Computed values

- Na₂Zn₂O₃ (space group #96): r2SCAN meta-GGA calculated bandgap 1.80 eV
- Y₂(SeO₃)₂(SeO₄) (space group #15): HSE06 hybrid DFT calculated bandgap 5.11 eV
- TlPaO₃ (space group #227): HSE06 hybrid DFT calculated bandgap 2.07 eV
- Sb₈Se₃ (space group #166): HSE06 hybrid DFT calculated bandgap 0.00 eV
- diaspore (aluminum oxyhydroxide) (space group #62): HSE06 hybrid DFT calculated bandgap 7.63 eV
- Ra₄Hf₃O₁₀ (space group #139): HSE06 hybrid DFT calculated bandgap 5.21 eV
- TeCl (space group #12): HSE06 hybrid DFT calculated bandgap 1.52 eV
- Sc₆AsS₅ (space group #12): r2SCAN meta-GGA calculated bandgap 0.00 eV
- MgHgZn₂Se₄ (space group #121): r2SCAN meta-GGA calculated bandgap 1.44 eV
- TiNb3O6 (space group R-3): HSE06 hybrid DFT calculated bandgap 1.36 eV
- Fe₃Co₄In (space group #123): r2SCAN meta-GGA calculated bandgap 0.00 eV
- Ca2Sn3O8 (space group C2/m): HSE06 hybrid DFT calculated bandgap 4.31 eV